trigonal Zn<sub>3</sub>S<sub>2</sub>Te(11-20) surface [P3m1] (4.0 Å thick film) was studied in HSE06 hybrid DFT, where its specific surface energy equals 0.21 J/m^2. monoclinic Cu<sub>4</sub>Al<sub>7</sub>NiO<sub>16</sub> [P2/m] (far configuration) was studied in PET-OMat-S (machine-learned potential) (remark: doubtful: the cells may differ in a second way, such as a distortion that only some of them made, so their differences needn't come from the stated change), where its binding energy E<sub>b</sub> of the defect pair (negative for attraction) equals 0.102 eV. Tl2MnCl2Br4 [I4/mmm] was studied in DFT (PBEsol), where its E<sub>form</sub> equals -0.91 eV/atom. orthorhombic SrMgPd(100) surface [Pnma] (11.3 Å thick film) was studied in optB88-vdW (remark: doubtful: it includes the strain energy of another functional's geometry), where its specific surface energy equals 0.97 J/m^2.